Calculated properties

Q: What does RPBE give for substitutional Ti on W sites at the (114)[1-10] symmetric tilt grain boundary of C11b-WSi2 (area per solute atom of 0.82 nm²) (remark: not checked against measurements)?
A: The segregation energy at the most stable site, relative to a substitutional site in bulk WSi2 (negative = favorable segregation) is -0.62 eV.

Task: estimate the DFT-r2SCAN result for Mn_W substitutional defect at the coincidence-site interface of tetragonal-phase WSi2(110) and Ti-terminated TiN(111) (solute at the most compressed of the W sites, 0.71 nm² of interface per solute, matching 4:9 surface unit cells, rotated 0.2°, TiN at 1.2% and 0.4% strain) (remark: not checked against measurements; an idealized interface, with no sites tried inside the TiN).
Answer: ΔE_seg from a substitutional site in bulk WSi2 (negative = attractive) -0.07 eV